Q: What does harmonic transition-state theory on r²SCAN+rVV10//rev-vdW-DF2 give for CH3OH(a) → CH3O(a) + H(a) on the Mo(110) surface with a preadsorbed fluorine density of 10.7 atoms/nm² (simulation cell of 1.12 nm² in the surface plane) (remark: the same calculation in rev-vdW-DF2 missed its lab check on clean surfaces' barriers; the layer rearranges into a lower form than its reference; the layer has a lower arrangement that the search missed; the barrier may be too high, as the path starts above the reactants' lowest state; counts from the reactant's rearranged layer; the top may be too high, as its layer is in a higher form than the reactant's)?
A: The lg(k_fwd/s⁻¹) at 200 °C is 7.9, the lg(k_fwd/s⁻¹) at 300 °C is 8.8 and the lg(k_fwd/s⁻¹) at 400 °C is 9.5.

Task: estimate the harmonic transition-state theory on rev-vdW-DF2 result for the surface reaction (CH3)2NNH2_ads → CH3N(CH2)NH2_ads + H_ads on single-crystal Ru(0001) (remark: this method missed its lab check on barriers).
Answer: lg(k_fwd/s⁻¹) at 200 °C 8.1, lg(k_fwd/s⁻¹) at 300 °C 8.9, lg(k_fwd/s⁻¹) at 400 °C 9.5, log10 of the site-normalized backward rate constant in s⁻¹ at unit coverages, 300 °C 3.9 and base-10 logarithm of the reactive sticking coefficient at 300 °C 0.0

Task: estimate the harmonic transition-state theory on rev-vdW-DF2 result for CH3CH(a) → CH2CH(a) + H(a) on the Si-terminated (112) face of the tetragonal polymorph of MoSi2 (remark: this method missed its lab check on barriers).
Answer: lg(k_fwd/s⁻¹) at 200 °C 2.1, lg(k_fwd/s⁻¹) at 300 °C 4.0, lg(k_fwd/s⁻¹) at 400 °C 5.3 and log10 of the site-normalized backward rate constant in s⁻¹ at unit coverages, 300 °C 2.8

Task: estimate the harmonic transition-state theory on r²SCAN+rVV10//rev-vdW-DF2 result for the reaction Ir(MeCp)(cod)* + H* → Ir(cod)* + MeCpH* on Ir(111) (MeCpH: 1-methylcyclopentadiene, cod: 1,5-cyclooctadiene) (remark: the same calculation in rev-vdW-DF2 missed its lab check on barriers; the saddle is only one stage's, and another may be higher; DFT didn't follow the whole path).
Answer: log10 of the forward rate coefficient in s⁻¹ per surface site at 200 °C, for unit coverages of the reactants 3.5, log10 of the forward rate coefficient in s⁻¹ per surface site at 300 °C, for unit coverages of the reactants 5.1, log10 of the forward rate coefficient in s⁻¹ per surface site at 400 °C, for unit coverages of the reactants 6.2 and log10 of the site-normalized backward rate constant in s⁻¹ at unit coverages, 300 °C -16.4

Q: What does harmonic transition-state theory on optB88-vdW//rev-vdW-DF2 give for decomposition of adsorbed CCHCHCHC to adsorbed CHCHC and adsorbed CHC on the Rh(211) surface (remark: the same calculation in rev-vdW-DF2 missed its lab check on barriers)?
A: The lg(k_fwd/s⁻¹) at 200 °C is 0.7, the lg(k_fwd/s⁻¹) at 300 °C is 2.9, the lg(k_fwd/s⁻¹) at 400 °C is 4.4 and the log10 of the site-normalized backward rate constant in s⁻¹ at unit coverages, 300 °C is 1.7.

Task: estimate the harmonic transition-state theory on rev-vdW-DF2 result for H* + TiHI3* → H2* + TiI3* on Al-terminated Al3Ti(110) (remark: this method missed its lab check on barriers; the saddle is only one stage's, and another may be higher; DFT didn't follow the whole path).
Answer: log10 of the forward rate coefficient in s⁻¹ per surface site at 200 °C, for unit coverages of the reactants 4.7, log10 of the forward rate coefficient in s⁻¹ per surface site at 300 °C, for unit coverages of the reactants 6.4, log10 of the forward rate coefficient in s⁻¹ per surface site at 400 °C, for unit coverages of the reactants 7.7 and log10 of the site-normalized backward rate constant in s⁻¹ at unit coverages, 300 °C 6.7

Task: estimate the harmonic transition-state theory on rev-vdW-DF2 result for the reaction Mo(CH3C(CH2)(CH3)N)((CH3)3CN)* → Mo((CH3)3CN)* + CH3C(CH2)(CH3)N* on Mo/N-terminated β-Mo2N(001) (remark: this method missed its lab check on barriers; the program warned about an electronic state).
Answer: lg(k_fwd/s⁻¹) at 200 °C -2.9, lg(k_fwd/s⁻¹) at 300 °C -0.2, lg(k_fwd/s⁻¹) at 400 °C 1.8 and log10 of the site-normalized backward rate constant in s⁻¹ at unit coverages, 300 °C 9.3

Q: What does harmonic transition-state theory on RPBE//rev-vdW-DF2 give for scission of surface-bound Al(C2H5)Cl2 into surface-bound AlCl2 and C2H5 on the Al/Ir termination of IrAl(110) (remark: an earlier saddle may be higher)?
A: The lg(k_fwd/s⁻¹) at 200 °C is 9.6, the lg(k_fwd/s⁻¹) at 300 °C is 10.1, the lg(k_fwd/s⁻¹) at 400 °C is 10.4, the log10 of the site-normalized backward rate constant in s⁻¹ at unit coverages, 300 °C is 7.1 and the base-10 logarithm of the reactive sticking coefficient at 300 °C is -0.5.